Computed values

| Formula | Space group | Case | Functional | Result | experimental value |
|---|---|---|---|---|---|
| Nd₄Ru₃OsSi₄(001) surface | P4̄m2, tetragonal | - | RPBE | adsorption energy of N by RPBE -0.83 eV | - |
| sulfur–gallium defect in 2-micron-thick silicon with a doping level of 5e15/cm³ | - | - | VASP (PBE, one k-point) | first level above the valence edge 0.685 eV; last level's depth under the conduction edge 0.469 eV; log10 of the dark current -16.9 A/cm² | - |
| Lu₃SbS₆(0001) surface | R3, rhombohedral | - | r2SCAN+rVV10 | surface energy 0.49 J/m² | - |
| Tl5Se2Br | I4/mcm | - | HSE06+D3 | magnetic moment 0.00 μB per atom | - |
| K₄Au₇Ge₂(011̄5) surface | R3̄m, rhombohedral | - | DFT-PBE | work function 3.07 eV | - |
| TaRhTe₂ | P3m1, trigonal | - | hybrid DFT (HSE06) | calculated least direct gap 1.13 eV | - |
| ScZrF₇ | P1, triclinic | - | DFT (r2SCAN) | calculated band gap 5.99 eV | - |
| Tl₂AlSe₂Br | I4̄m2, tetragonal | - | hybrid DFT (HSE06) | calculated band gap 1.79 eV | - |
| barium uranate (BaUO₄) | P1̄, triclinic | - | r2SCAN+rVV10 | density 6.55 g/cm³; cohesive energy 6.60 eV/atom | BaUO4 (orthorhombic, Pbcm): density 7.56 g/cm³ (298 K) |
| TlCu₅Se₃ | P4/mmm, tetragonal | element: Cu, temperature: 600, vacancies: 0 | PET-MAD corrected by r2SCAN, by classical dynamics | log tracer diffusion coefficient of Cu (or its upper limit) at 600 K in the perfect crystal -5.28 log₁₀ of cm²/s; activation energy of Cu's diffusion in the perfect crystal, in dynamics under a potential corrected by DFT 0.19 eV | - |
| BaBi2O6 | P-31m | - | DFT (r2SCAN) | magnetic moment 0.00 μB per atom | - |
| Ba₂Pd₆Sb(001) surface | C2/m, monoclinic | - | DFT (r2SCAN) | surface energy 0.71 J/m² | - |
| H₃C–Si–CH₂–Si–NH₂ surface dimer under −1% strain | - | - | Quantum ESPRESSO (PBE, equivalent core) | Si 2p shift of the left atom 0.69 eV; Si 2p shift of the right atom 0.79 eV | - |
| LiBaPtGe(001) surface | P2₁/m, monoclinic | - | DFT-PBE | work function 1.90 eV | - |
| ZnSc₂O₄ spinel | - | ion: O, by: vacancy, directions: 1 | r2SCAN (on a learned potential's structures, which DFT didn't relax again where its forces were small, with any size correction from that potential's own relaxations) | migration barrier for O by vacancies 1.79 eV | - |
| Ir₃Ga₂Sn₂ | I4/mmm, tetragonal | - | DFT (r2SCAN) | magnetic moment 0.00 μB per atom | - |